{"compound": "O6SnSrTe", "space_group": "P312, No. 149", "method": "HSE06", "ΔH_f [eV/atom]": -1.81}